Relaxed structures from a DFT study of N on C's site at the Si core of the 30° Shockley partial in SiC (F-43m)

They can include metastable forms and reference structures, such as a clean host or a free molecule. Learned potentials proposed many of the starting structures, and made any amorphous part.

The defect in the dipole's cell (C287NSi288, charge +1), relaxed in r2SCAN:
576
Lattice="16.4965 -15.1155 0.7512 15.6266 15.1155 -0.6638 0 0 12.3218" pbc="T T T"
C 9.607 7.233 -0.272
Si 20.341 5.346 -0.168
C 20.322 7.224 -0.173
Si 11.406 7.85 -0.187
Si 22.092 7.86 -0.228
C 11.423 9.747 -0.165
C 16.854 2.197 -0.056
Si 13.272 2.825 -0.091
Si 18.616 2.831 -0.081
C 13.223 4.711 -0.142
C 18.573 4.713 -0.125
Si 15.004 5.337 -0.121
C 14.986 7.224 -0.131
Si 16.768 7.85 -0.128
C 16.771 9.736 -0.102
Si 13.222 10.369 -0.105
Si 18.549 10.361 -0.122
C 18.568 12.247 -0.07
Si 11.667 0.3 0.041
C 13.267 12.261 -0.035
Si 15.07 12.899 -0.017
C 9.974 -0.362 0.115
Si 9.988 -2.252 0.229
Si 20.637 -2.187 0.178
C 22.52 -5.334 0.32
C 24.325 -2.761 0.318
Si 8.253 -4.815 0.366
Si 24.312 -4.687 0.395
C 8.273 -2.995 0.36
C 6.463 -5.392 0.453
Si 4.706 -2.234 0.548
Si 26.154 -2.17 0.662
C 4.735 -0.337 0.658
Si 3.048 0.318 0.745
C 31.682 -0.321 0.843
Si 29.93 0.32 0.897
C 3.236 2.21 0.914
C 26.303 -0.287 0.954
Si 5.058 2.819 0.975
Si 26.524 2.897 1.136
C 5.098 4.713 1.059
C 26.546 4.766 1.168
Si 6.903 5.316 1.191
Si 8.707 7.87 1.243
C 7.368 -0.502 1.26
C 8.784 2.146 1.317
C 24.752 2.348 1.255
C 10.524 4.704 1.329
Si 22.995 5.389 1.285
C 22.984 7.255 1.294
Si 10.565 2.809 1.385
Si 21.273 2.843 1.397
C 15.903 4.711 1.427
C 21.238 4.725 1.361
Si 12.314 5.333 1.382
Si 17.677 5.34 1.416
C 12.303 7.226 1.367
C 17.658 7.223 1.407
Si 19.433 7.85 1.379
Si 14.093 7.851 1.406
C 14.104 9.742 1.434
C 19.43 9.73 1.4
Si 15.893 10.369 1.449
C 23.091 -0.312 1.486
Si 19.6 0.321 1.548
C 14.18 2.196 1.473
C 19.518 2.203 1.462
Si 15.951 2.826 1.473
C 15.932 12.259 1.511
Si 17.721 12.894 1.498
C 12.525 -0.324 1.619
C 17.847 -0.318 1.581
Si 9 0.268 1.571
Si 14.279 0.31 1.582
Si 24.729 0.532 1.591
C 14.401 -12.902 1.692
Si 16.186 -12.271 1.672
C 16.231 -10.382 1.731
Si 18.017 -9.755 1.743
Si 16.219 -4.719 1.738
C 16.176 -2.834 1.686
Si 12.609 -2.209 1.706
Si 17.943 -2.202 1.681
Si 12.691 -9.735 1.779
C 12.691 -7.856 1.797
C 18.032 -7.864 1.765
Si 14.465 -7.231 1.766
Si 19.818 -7.24 1.802
C 14.447 -5.347 1.752
C 19.811 -5.347 1.782
Si 10.888 -4.734 1.816
Si 21.595 -4.715 1.832
C 10.855 -2.852 1.781
C 21.559 -2.824 1.761
Si 7.358 -2.304 1.841
Si 23.331 -2.157 1.781
C 23.415 -7.886 1.921
Si 9.136 -7.246 1.896
C 9.125 -5.379 1.909
C 25.219 -5.329 1.966
Si 5.576 -4.763 2.009
C 5.589 -2.892 2.038
Si 27.027 -4.728 2.116
Si 5.797 0.273 2.115
C 27.065 -2.834 2.191
Si 28.886 -2.214 2.265
C 2.189 -0.326 2.277
Si 0.443 0.316 2.327
C 29.03 -0.321 2.415
Si 27.3 0.327 2.504
C 5.988 2.154 2.506
C 27.378 2.226 2.645
Si 25.662 5.388 2.731
Si 7.816 2.743 2.781
Si 23.891 2.951 2.823
C 7.812 4.664 2.767
C 23.877 4.801 2.814
Si 9.605 5.319 2.842
C 9.607 7.23 2.81
C 22.165 2.223 2.938
C 13.219 4.708 2.94
Si 20.343 5.349 2.911
C 14.986 7.224 2.949
C 20.324 7.228 2.907
Si 11.403 7.853 2.894
Si 22.095 7.868 2.851
C 11.418 9.752 2.916
Si 22.223 0.335 3.036
C 11.482 2.185 2.967
C 16.857 2.197 3.023
Si 13.265 2.819 2.991
Si 18.619 2.832 2.997
C 18.575 4.715 2.954
Si 15.002 5.336 2.96
Si 16.769 7.851 2.953
C 16.776 9.74 2.978
Si 13.217 10.371 2.977
Si 18.559 10.367 2.958
C 13.257 12.264 3.049
C 18.599 12.258 3.009
C 15.193 -0.32 3.127
C 20.488 -0.31 3.116
Si 11.584 0.303 3.133
Si 16.944 0.313 3.108
Si 15.058 12.898 3.066
C 17.059 -12.904 3.201
Si 18.856 -12.276 3.213
C 13.512 -2.84 3.245
C 18.855 -2.833 3.248
Si 15.272 -2.205 3.215
C 9.79 -0.342 3.216
Si 13.53 -12.263 3.252
C 13.567 -10.375 3.303
C 18.905 -10.384 3.284
Si 20.701 -9.765 3.339
Si 15.347 -9.748 3.281
C 15.355 -7.86 3.302
Si 11.803 -7.234 3.349
Si 17.135 -7.235 3.302
C 11.787 -5.357 3.341
C 17.121 -5.347 3.288
Si 13.552 -4.722 3.294
Si 18.899 -4.72 3.304
Si 9.944 -2.219 3.314
Si 20.625 -2.193 3.259
C 10.033 -7.865 3.409
C 20.721 -7.866 3.356
Si 22.514 -7.242 3.432
C 22.521 -5.33 3.399
C 24.333 -2.751 3.409
C 6.455 -5.374 3.534
Si 8.218 -4.735 3.453
Si 24.316 -4.68 3.469
C 8.179 -2.817 3.452
Si 4.767 -2.243 3.624
Si 26.182 -2.182 3.733
C 4.946 -0.349 3.715
Si 3.147 0.303 3.807
C 31.655 -0.322 3.93
C 26.42 -0.317 4.045
Si 29.909 0.32 3.987
Si 24.776 0.531 3.954
C 3.26 2.198 3.988
Si 5.073 2.808 4.048
C 5.104 4.709 4.132
Si 26.538 2.906 4.22
C 26.551 4.772 4.25
C 24.782 2.343 4.34
Si 6.905 5.316 4.267
Si 8.706 7.871 4.322
C 8.75 2.127 4.417
C 10.516 4.695 4.413
C 21.235 4.729 4.444
Si 22.993 5.394 4.372
C 12.301 7.224 4.447
C 22.983 7.258 4.375
C 14.183 2.195 4.55
C 19.513 2.206 4.544
Si 10.551 2.796 4.472
Si 21.267 2.849 4.48
C 15.904 4.71 4.506
Si 12.31 5.329 4.463
Si 17.678 5.339 4.495
C 17.657 7.222 4.488
Si 14.092 7.849 4.486
Si 19.432 7.848 4.46
C 14.104 9.741 4.513
C 19.428 9.727 4.483
Si 15.893 10.368 4.528
C 23.198 -0.272 4.594
Si 14.283 0.309 4.644
Si 19.587 0.323 4.636
Si 15.952 2.825 4.551
C 15.931 12.259 4.586
Si 17.722 12.895 4.569
C 12.532 -0.327 4.667
C 17.838 -0.318 4.667
C 14.394 -12.901 4.774
Si 16.181 -12.269 4.753
C 16.229 -10.38 4.812
Si 18.016 -9.752 4.824
C 18.032 -7.861 4.846
Si 14.466 -7.229 4.848
C 14.447 -5.346 4.836
Si 16.219 -4.719 4.82
C 10.856 -2.857 4.836
C 16.172 -2.834 4.771
C 21.573 -2.809 4.842
Si 12.609 -2.212 4.773
Si 17.937 -2.202 4.764
Si 8.928 0.261 4.823
Si 12.695 -9.732 4.861
C 12.693 -7.853 4.88
Si 19.819 -7.237 4.881
C 19.815 -5.342 4.862
Si 10.889 -4.737 4.883
Si 21.6 -4.707 4.908
Si 23.353 -2.135 4.86
C 23.415 -7.886 4.999
Si 9.136 -7.248 4.957
C 9.126 -5.383 4.955
C 25.217 -5.328 5.049
Si 5.573 -4.769 5.101
Si 7.336 -2.297 5.103
Si 27.023 -4.727 5.2
C 5.576 -2.901 5.15
C 27.057 -2.833 5.287
C 2.201 -0.324 5.322
Si 28.878 -2.207 5.353
Si 0.451 0.316 5.383
Si 5.72 0.29 5.368
C 29.006 -0.314 5.518
Si 27.255 0.341 5.599
C 5.956 2.179 5.604
C 7.34 -0.49 5.682
C 27.378 2.232 5.731
C 7.807 4.674 5.849
Si 25.657 5.391 5.811
Si 7.797 2.758 5.872
Si 23.896 2.912 5.89
C 23.881 4.78 5.889
Si 9.603 5.322 5.925
C 9.605 7.236 5.892
Si 22.092 7.861 5.932
C 11.499 2.186 6.045
C 22.162 2.226 6.014
C 13.223 4.711 6.019
C 18.573 4.714 6.036
Si 15.004 5.337 6.039
Si 20.341 5.347 5.993
C 14.987 7.224 6.029
C 20.322 7.225 5.988
Si 16.768 7.85 6.033
Si 11.405 7.852 5.975
C 11.42 9.75 5.997
Si 18.549 10.361 6.038
Si 22.255 0.351 6.093
C 16.854 2.197 6.105
Si 13.272 2.824 6.069
Si 18.616 2.832 6.079
C 16.771 9.736 6.058
Si 13.22 10.37 6.056
C 18.568 12.247 6.091
C 13.258 12.262 6.129
Si 15.066 12.899 6.146
C 15.175 -0.319 6.21
C 20.505 -0.302 6.182
Si 11.667 0.3 6.202
Si 16.934 0.312 6.19
C 17.062 -12.904 6.276
Si 13.53 -12.263 6.336
Si 18.86 -12.276 6.288
C 13.501 -2.835 6.327
C 18.858 -2.83 6.328
Si 15.264 -2.204 6.297
Si 20.622 -2.182 6.328
C 9.974 -0.362 6.276
C 13.568 -10.375 6.385
C 18.907 -10.384 6.359
Si 20.703 -9.769 6.416
Si 15.347 -9.748 6.362
C 15.356 -7.86 6.383
C 20.722 -7.868 6.435
Si 11.798 -7.23 6.43
Si 17.136 -7.234 6.383
C 11.777 -5.35 6.423
C 17.123 -5.346 6.369
Si 13.547 -4.72 6.375
Si 18.902 -4.719 6.383
Si 9.988 -2.252 6.39
C 10.024 -7.852 6.49
Si 22.514 -7.246 6.51
C 22.519 -5.333 6.48
Si 8.253 -4.815 6.527
Si 24.31 -4.688 6.549
C 8.273 -2.995 6.521
C 24.326 -2.765 6.514
C 6.463 -5.392 6.614
Si 4.706 -2.234 6.709
Si 26.152 -2.166 6.813
C 4.735 -0.337 6.819
Si 3.048 0.319 6.905
C 31.682 -0.321 7.006
C 26.305 -0.284 7.111
Si 29.931 0.32 7.056
C 3.236 2.211 7.075
Si 5.058 2.819 7.136
C 5.098 4.715 7.22
Si 26.525 2.898 7.295
C 26.546 4.766 7.329
C 7.368 -0.502 7.42
C 24.751 2.351 7.414
Si 6.903 5.316 7.352
Si 22.995 5.39 7.446
Si 8.706 7.869 7.407
C 8.785 2.146 7.478
Si 10.565 2.809 7.545
C 10.524 4.703 7.49
C 21.237 4.728 7.525
Si 12.314 5.332 7.543
C 12.304 7.225 7.527
C 22.984 7.256 7.456
Si 19.433 7.85 7.54
C 14.18 2.195 7.633
C 19.516 2.205 7.625
Si 15.951 2.826 7.633
Si 21.27 2.848 7.559
C 15.903 4.711 7.587
Si 17.677 5.34 7.577
C 17.658 7.223 7.568
Si 14.094 7.85 7.567
C 14.105 9.742 7.594
C 19.43 9.73 7.56
Si 15.894 10.369 7.609
C 17.846 -0.317 7.743
C 23.094 -0.308 7.653
Si 9 0.268 7.732
Si 14.279 0.31 7.743
Si 19.596 0.324 7.71
Si 24.736 0.539 7.744
C 15.932 12.259 7.671
Si 17.721 12.894 7.658
Si 16.186 -12.271 7.833
C 16.174 -2.833 7.849
Si 17.94 -2.201 7.845
C 12.525 -0.325 7.78
C 14.401 -12.902 7.854
C 16.231 -10.381 7.892
Si 18.018 -9.755 7.904
Si 12.692 -9.735 7.94
C 18.033 -7.863 7.927
Si 14.465 -7.23 7.927
C 14.447 -5.347 7.914
C 19.813 -5.345 7.944
Si 16.219 -4.719 7.9
C 10.855 -2.852 7.942
C 21.555 -2.825 7.93
Si 12.609 -2.209 7.867
Si 23.282 -2.137 7.88
C 12.691 -7.856 7.958
Si 19.819 -7.24 7.961
Si 10.888 -4.734 7.977
Si 21.595 -4.719 7.987
Si 7.358 -2.304 8.002
C 23.415 -7.883 8.082
Si 9.136 -7.246 8.057
C 9.125 -5.379 8.07
C 25.214 -5.311 8.136
Si 5.576 -4.763 8.169
C 5.589 -2.892 8.198
Si 27.029 -4.731 8.278
Si 5.797 0.273 8.275
C 27.039 -2.835 8.361
Si 28.885 -2.212 8.43
C 2.189 -0.326 8.439
Si 0.443 0.316 8.488
C 29.029 -0.321 8.576
Si 27.3 0.326 8.657
C 5.989 2.154 8.666
C 27.376 2.222 8.807
Si 7.816 2.743 8.942
C 7.813 4.665 8.928
Si 25.662 5.388 8.892
Si 23.891 2.953 8.984
C 23.877 4.801 8.975
Si 9.607 5.317 9.003
C 9.608 7.23 8.97
Si 22.095 7.868 9.013
C 11.482 2.184 9.128
C 22.166 2.221 9.1
C 13.219 4.707 9.1
C 18.575 4.715 9.116
Si 15.003 5.335 9.12
Si 20.343 5.35 9.073
C 14.987 7.224 9.11
C 20.324 7.229 9.068
Si 11.406 7.851 9.054
Si 16.77 7.851 9.113
C 16.777 9.74 9.138
C 11.42 9.751 9.076
Si 13.221 10.37 9.137
Si 18.559 10.367 9.118
Si 22.218 0.335 9.2
C 16.856 2.198 9.185
Si 13.265 2.819 9.152
Si 18.617 2.833 9.159
C 13.257 12.263 9.21
C 18.6 12.258 9.169
Si 15.061 12.898 9.226
C 15.192 -0.32 9.288
C 20.487 -0.31 9.278
Si 11.584 0.302 9.294
Si 16.943 0.313 9.27
C 17.059 -12.903 9.363
Si 13.531 -12.264 9.413
Si 18.857 -12.275 9.374
C 18.906 -10.382 9.445
Si 15.347 -9.749 9.442
C 17.122 -5.346 9.449
C 13.512 -2.84 9.406
C 18.857 -2.832 9.41
Si 15.271 -2.205 9.377
Si 20.622 -2.189 9.428
C 9.79 -0.343 9.377
C 13.567 -10.376 9.464
Si 20.703 -9.764 9.501
C 15.355 -7.86 9.463
C 20.724 -7.86 9.517
Si 11.803 -7.234 9.51
Si 17.135 -7.235 9.463
C 11.786 -5.357 9.502
Si 13.552 -4.722 9.455
Si 18.9 -4.72 9.466
Si 9.944 -2.219 9.475
C 10.032 -7.865 9.57
Si 22.519 -7.244 9.594
C 22.529 -5.314 9.562
Si 8.218 -4.735 9.614
Si 24.319 -4.706 9.642
C 8.179 -2.817 9.613
N 24.338 -2.779 9.622
C 6.455 -5.374 9.695
Si 4.768 -2.243 9.785
Si 26.218 -2.183 9.912
C 4.946 -0.349 9.876
Si 3.147 0.303 9.968
C 31.654 -0.322 10.091
Si 29.909 0.321 10.148
Si 24.774 0.537 10.109
C 3.26 2.199 10.149
C 26.408 -0.332 10.201
Si 5.073 2.808 10.209
C 5.104 4.709 10.293
Si 26.539 2.905 10.382
C 26.551 4.771 10.411
Si 6.906 5.314 10.429
C 24.782 2.342 10.502
Si 22.992 5.393 10.534
C 22.982 7.257 10.536
Si 8.707 7.865 10.483
C 8.75 2.127 10.578
Si 10.551 2.795 10.633
Si 21.267 2.847 10.643
C 10.517 4.694 10.573
C 21.235 4.727 10.605
Si 12.311 5.327 10.624
C 12.302 7.222 10.607
C 17.657 7.222 10.649
Si 14.093 7.848 10.647
Si 19.432 7.849 10.621
C 19.428 9.728 10.644
C 23.212 -0.297 10.737
C 14.183 2.195 10.711
C 19.513 2.205 10.705
Si 15.952 2.826 10.713
C 15.904 4.71 10.668
Si 17.678 5.339 10.657
C 14.106 9.74 10.673
Si 15.895 10.368 10.688
C 15.934 12.259 10.745
Si 17.724 12.895 10.73
C 12.532 -0.327 10.828
C 17.838 -0.318 10.828
Si 14.282 0.309 10.805
Si 19.586 0.323 10.801
C 14.394 -12.901 10.935
Si 16.181 -12.269 10.914
C 16.173 -2.834 10.932
Si 12.609 -2.212 10.934
Si 17.938 -2.202 10.927
C 16.229 -10.38 10.973
Si 18.016 -9.751 10.985
Si 12.695 -9.732 11.022
C 12.692 -7.854 11.041
C 18.033 -7.86 11.007
Si 14.466 -7.23 11.009
Si 19.82 -7.237 11.044
C 14.447 -5.346 10.997
C 19.818 -5.341 11.023
Si 10.888 -4.737 11.044
Si 16.219 -4.719 10.982
C 10.856 -2.858 10.997
C 21.594 -2.812 10.994
Si 23.367 -2.145 11.043
Si 8.928 0.261 10.984
Si 9.136 -7.248 11.118
C 9.125 -5.383 11.116
Si 21.601 -4.71 11.078
C 23.416 -7.885 11.16
C 25.217 -5.32 11.206
Si 5.573 -4.769 11.262
C 5.576 -2.901 11.311
Si 7.336 -2.297 11.263
Si 27.032 -4.735 11.363
C 27.058 -2.84 11.45
Si 28.887 -2.207 11.515
C 2.201 -0.323 11.483
Si 0.451 0.316 11.544
Si 5.72 0.29 11.529
C 29.001 -0.316 11.677
C 7.34 -0.489 11.843
Si 27.249 0.337 11.768
C 5.956 2.178 11.765
C 27.376 2.227 11.891
Si 7.797 2.757 12.033
C 7.807 4.673 12.01
C 23.881 4.778 12.05
Si 25.657 5.39 11.972
Si 23.897 2.909 12.054
Si 9.604 5.32 12.084
C 11.499 2.186 12.206
C 22.166 2.216 12.169
C 20.507 -0.307 12.338
Si 22.26 0.337 12.26
C 17.062 -12.904 12.436
Si 18.86 -12.276 12.449
C 15.175 -0.319 12.371
Si 16.934 0.312 12.352
Si 13.529 -12.265 12.497
C 13.567 -10.377 12.546
C 18.907 -10.384 12.52
Si 15.347 -9.749 12.523
C 15.356 -7.861 12.544
Si 17.136 -7.235 12.544
C 17.124 -5.346 12.529
Si 13.547 -4.72 12.536
Si 18.902 -4.719 12.546
C 13.501 -2.835 12.487
C 18.865 -2.831 12.484
Si 15.264 -2.204 12.458
Si 20.703 -9.77 12.577
C 20.722 -7.869 12.596
Si 11.798 -7.23 12.591
C 11.777 -5.35 12.583
C 10.024 -7.853 12.651
Si 22.514 -7.246 12.675
